Computed values

Ga$_3$NPSb in P3m1, #156 by HSEsol (remark: without LO-TO splitting) → ω$_{max}$(Γ) 600 1/cm
PtNO$_2$F$_6$ in Cmmm, #65, at 1.5 GPa by r2SCAN+D3(BJ) (remark: without LO-TO splitting) → ω$_{max}$(Γ) 2450 1/cm